Compound & Symmetry & Method & Result \\
\hline
SrMoNO$_2$ & P4/mmm, No. 123 & PET-OMAD-S (machine-learned potential) & incompressibility 202 GPa \\
Ge$_2$S$_3$H$_2$ & R$\bar{3}$, No. 148 & GW (G₀W₀@PBEsol) & calculated smallest direct gap 4.288 eV \\